Computed values

[GGA-PBEsol] ThRu2B2 (Fddd), neutral B vacancy, 30-atom cell, from the pure elements: formation energy = 2.31 eV
[PET-OMat-S (machine-learned potential)] ordered Si0.5Ge0.25Sn0.25 (P3m1), neutral Si on the Sn site, 36-atom cell, chemical potentials of the pure elements: formation energy = -0.33 eV
[GGA-PBEsol] C1 Ge1 Si2 (P3m1), neutral Si-site vacancy (4-fold site), 36-atom cell, chemical potentials of the pure elements: formation energy = -1.63 eV
[r²SCAN] ordered Zr0.25Ti0.75O2 (Cm), neutral Zr-site vacancy, 48-atom cell, chemical potentials of the pure elements (remark: doubtful: it includes the strain energy of another functional's geometry): formation energy = 15.00 eV
[GGA-PBE] ordered CdSe0.4Te0.6 (Cm), neutral Cd-site vacancy (site 1 of 5), 30-atom cell, chemical potentials of the pure elements (remark: doubtful): formation energy = 2.80 eV
[GGA-PBE] α-ZrSi, neutral Si-site vacancy, Si-rich environment, 32 atoms per supercell (remark: doubtful: it includes the strain energy of another functional's geometry): formation energy = 2.80 eV
[GGA-PBEsol] Al1 O3 Y1 (Imma), neutral O-site vacancy (5-fold site), 40-atom cell, chemical potentials of the pure elements: formation energy = 6.56 eV
[PBEsol+D3] Bi1 I1 La1 Na1 (P4/mmm), neutral I on the Bi site, 32-atom cell, chemical potentials of the pure elements (remark: doubtful: it includes the strain energy of another functional's geometry): formation energy = -0.96 eV
[rVV10] Ge1 Sc2 Se2 Te2 (R3m), neutral Te-site vacancy (next to 3 Ge), 28-atom cell, chemical potentials of the pure elements: formation energy = 1.84 eV
[r²SCAN] C3 N5 Zr8 (P1), neutral C-site vacancy (site 3 of 3), 32-atom cell, chemical potentials of the pure elements (remark: doubtful: it includes the strain energy of another functional's geometry): formation energy = 1.75 eV
[GGA-PBEsol] Al6 Ta1 Ti1 (P4/mmm), neutral N in an interstitial position, 32-atom cell, chemical potentials of the pure elements: formation energy = -0.63 eV
[MACE-MPA-0 (machine-learned potential)] C1 N1 Nb2 (R-3m), neutral Nb-site vacancy, 28-atom cell, chemical potentials of the pure elements: formation energy = 2.37 eV